Simulation summary

SrInP in P3m1, neutral In vacancy, 27-atom cell, from the pure elements; HSE (remark: doubtful: it includes the strain energy of another functional's geometry); formation energy 1.74 eV
Sc-Hf-Al compound ScHfAl4 in #216, neutral hafnium vacancy, 48-atom supercell, elemental reference states; AM05 (remark: doubtful: it includes the strain energy of another functional's geometry); formation energy 2.86 eV